Calculated properties

| Formula | Case | Functional | Remark | Log10 of an upper bound on the high-pressure rate constant in s⁻¹ (200 °C) | Log10 of an upper bound on the high-pressure rate constant in s⁻¹ (300 °C) | Log10 of an upper bound on the high-pressure rate constant in s⁻¹ (400 °C) |
|---|---|---|---|---|---|---|
| gas-phase reaction Cr(CO)5(NCMe) → Cr(CO)4(NCMe) + CO | NCMe: acetonitrile | a collision-limit estimate on PBE0-D3(BJ) | not checked against measurements | 0.6 | 3.7 | 5.9 |
| gas-phase reaction Nb(SiH3)F4 → NbF4 + SiH3 | - | a collision-limit estimate on PBE0-D3(BJ) | not checked against measurements | -0.7 | 2.6 | 4.8 |
| gas-phase reaction Ti(OH)(OMe)3 → Ti(OMe)3 + OH | - | a collision-limit estimate on CCSD(T)//PBE0-D3(BJ) | not checked against measurements | -30.4 | -21.9 | -16.0 |
| gas-phase reaction W(CO)5(NCMe) → W(CO)4(NCMe) + CO | NCMe: acetonitrile | a collision-limit estimate on CCSD(T)//PBE0-D3(BJ) | not checked against measurements | -0.2 | 3.1 | 5.4 |